First-principles data

We ran HSE06 on CoNiInSb (space group P21) and found that its density of states within about 0.2 eV of the Fermi level is 0.351 states/eV per atom. When Bi2O2Se (001) (space group No. 15) (11.5-Å-thick slab) is calculated with HSE06, the surface energy is 0.33 J/m2. We ran PBEsol on ZnCuLa4 (space group No. 123) (remark: without LO-TO splitting) and found that its highest zone-center phonon is 129 cm-1. When the neutral copper interstitial in NbCsP2O8 (space group No. 12) (supercell size: 36 atoms) is calculated with PBEsol, the largest shift of a host atom is 0.490 Å. When Cu2Li3O4 (space group No. 12) is calculated with AM05, the magnetic moment is 0.00 μB/atom. We ran SCAN+rVV10 on the (11-20) surface of Li2Ba2PSb (space group P-6m2) (7.0 Å film) and found that its calculated smallest direct gap is 0.761 eV. We ran HSE06 on Cu4Pt7 (010) (space group No. 2) (9.2-Å-thick slab) and found that its work function is 5.05 eV. When the (100) surface of MnAu2Ag6 (space group C2/m) (11.7 Å film) is calculated with r2SCAN, the density of states within about 0.2 eV of the Fermi level is 0.318 states/eV per atom, the spin polarisation near the Fermi level is -7.74 % and the largest spin moment on one atom is 4.389 μB. When VNb5 (010) (space group No. 12) (20.4-Å-thick slab) is calculated with PBEsol, the surface energy is 2.25 J/m2. We ran PET-OMAD-S (machine-learned potential) on Sc substituting for Hf in HfPd2Ag (space group P4/mmm) (1 in 8) and found that its substitution energy is -0.35 eV. When a neutral K vacancy (site 1 of 2) in K2ZnBr4 (space group P21/m) (28-atom cell, from the pure elements) is calculated with PBEsol, the formation energy is 4.61 eV. We ran rVV10 on zinc at the copper position in CuAu-ordered AlCuSe2 (site fraction 1/8) (remark: doubtful) and found that its substitution energy is 0.96 eV. When a neutral Zr vacancy (next to 6 Te) in Zr3Se2Te4 (space group P-3m1) (36-atom cell) is calculated with SG4, the density of states within about 0.4 eV of the Fermi level is 0.422 states/eV per atom. We ran r2SCAN on ordered Cd0.5Hg0.5S0.625Te0.375 (space group No. 6) and found that its lattice constant a is 7.519 Å, its lattice constant b is 4.350 Å and its lattice constant c is 14.48 Å. We ran HSE06 on a neutral Mn-on-La antisite in La2MnIr3Si4 (space group P-4m2) (30-atom cell) and found that its density of states within about 0.4 eV of the Fermi level is 0.428 states/eV per atom, its spin polarisation near the Fermi level is 1.30 %, its net spin moment of the cell is 15.79 μB and its largest spin moment on one atom is 4.444 μB. When Sn4Si4C3Ge5 (space group No. 1) is calculated with OFR2, the density of states within about 0.4 eV of the Fermi level is 0.101 states/eV per atom. When W substituting for Nb (16-fold site) in Be3Nb (space group R-3m) (1 in 12) is calculated with r2SCAN (remark: doubtful: the average over energy may be far from the value at the Fermi level itself, and can even change the other way), the density of states within about 0.4 eV of the Fermi level is 0.275 states/eV per atom. When Sr2Pt2Pd2P3 (space group I-4m2) is calculated with SOGGA, the density of states within about 0.2 eV of the Fermi level is 0.429 states/eV per atom. We ran PBEsol on ruthenium at the iron position in CoFeMn6 (space group No. 123) (site fraction 1/4) (remark: doubtful) and found that its lattice constant a is 4.951 Å, its lattice constant c is 3.466 Å, its mean distance from the doped site to its 12 nearest neighbours is 2.514 Å and its change in volume per atom is 1.536 %. When hafnium at the silver position in φ-In2Ag (site fraction 1/8) is calculated with N12, the density of states within about 0.4 eV of the Fermi level is 0.436 states/eV per atom. We ran HSE06 on nitrogen at the carbon position (next to 2 Ti and 4 Zr) in Ti2ZrC3 (space group No. 139) (site fraction 1/15) and found that its substitution energy is -2.46 eV. When Al2Pt2Ba (space group No. 139) is calculated with MS-PBEl, the density of states within about 0.4 eV of the Fermi level is 0.454 states/eV per atom. We ran HSE06 on AuSrAs (11-20) (space group No. 194) (8.9-Å-thick slab) and found that its electron affinity is 3.05 eV. When Al3NiRu2 (space group No. 123) is calculated with PET-OMat-S (machine-learned potential), the volume is 13.1 Å³/atom. We ran HSE06 on ordered Sc2Te0.75Se0.25 (space group No. 38) and found that its formation energy is -0.88 eV/atom. When an atomically thin sheet of GaIn5TeSe5 (space group No. 8) (1L nanosheet) is calculated with r2SCAN+D3(BJ) (remark: doubtful), the ionization potential is 5.93 eV. We ran r2SCAN+SOC on Sn2AuPdSr (space group No. 129) (remark: doubtful: it includes the strain energy of another functional's geometry) and found that its formation energy is -0.67 eV/atom. We ran r2SCAN on TaTiO4 (010) (space group No. 14) (9.4-Å-thick slab) and found that its electron affinity is 4.07 eV. When Pb2AlLa (space group No. 164) is calculated with SevenNet-0 (machine-learned potential), the volume is 30.4 Å³/atom. When niobium at the lead position in litharge (PbO) (site fraction 1/16) is calculated with vdW-DF-cx (remark: doubtful: it includes the strain energy of another functional's geometry), the substitution energy is -0.98 eV. We ran LDA on Pb substituting for Mg (12-fold site) in Mg2Ge (space group P4/nmm) (1 in 16) and found that its density of states within about 0.4 eV of the Fermi level is 0.278 states/eV per atom. We ran HSE06 on VFr2OF5 (100) (space group No. 107) (6.3-Å-thick slab) and found that its mean distance to the nearest neighbour is 2.062 Å, its distance between the film's outermost nuclei is 5.449 Å and its shortest distance between two atoms is 1.588 Å.